First-principles data

the 4H polytype of SiC (P6₃mc) with thallium substituted for 2.78% of its carbon atoms (1.3×10²¹ dopants per cm³) (charge-neutral periodic doping, hexagonal site bonded to 4 silicon atoms, cell fixed to the undoped r2SCAN lattice, dopant site symmetry 3m, no spin-orbit interaction) was studied in r2SCAN (remark: not checked against measurements; another form is close in energy, and other methods may prefer it), where its calculated mean energy of the third-lowest majority-spin in-gap impurity band relative to the VBM equals 1.89 eV, its calculated bottom of the third-lowest majority-spin impurity band in the gap (above the valence band edge) equals 1.49 eV, its calculated top of the third-lowest majority-spin impurity band in the gap (above the valence band edge) equals 2.18 eV, its electron filling of the third-lowest in-gap impurity band in the majority-spin channel equals 82 %, its share on Tl of the third-lowest majority-spin impurity band in the gap equals 30 % and its share on Tl's neighbors of the third-lowest majority-spin impurity band in the gap equals 25 %.

Within LAK on r2SCAN geometries, the 4H polytype of SiC (P6₃mc) with manganese substituted for 6.25% of its silicon atoms (3.0×10²¹ dopants per cm³) (neutral dopant in a periodic supercell, quasi-cubic site with 4 C neighbors, undoped r2SCAN lattice parameters, 3m site symmetry, without SOC) (remark: not checked against measurements; another form is close in energy, and other methods may prefer it) is found to have a calculated mean energy of the third-lowest majority-spin in-gap impurity band relative to the VBM of 2.07 eV, a calculated bottom of the third-lowest majority-spin impurity band in the gap (above the valence band edge) of 1.87 eV, a calculated top of the third-lowest majority-spin impurity band in the gap (above the valence band edge) of 2.32 eV, an electron filling of the third-lowest in-gap impurity band in the majority-spin channel of 0.0 %, a share on Mn of the third-lowest majority-spin impurity band in the gap of 45 % and a share on Mn's neighbors of the third-lowest majority-spin impurity band in the gap of 37 %.